Compound  Space group  System  Theory  Result
ramsdellite titanium dioxide  Pnma  Ti-site Cr, 1 out of 8  optB88-vdW  total magnetic moment per cell 2 μ_B; largest single-site spin moment (m_max) 1.852 μ_B
CrTi2ZrN4  P4/mmm  Zr-site Nb, 1 out of 4  DFT-PBEsol  DOS near EF (about ±0.4 eV) 0.424 states/eV per atom; spin polarisation in the vicinity of the Fermi level 6.10 %; largest single-site spin moment (m_max) 2.255 μ_B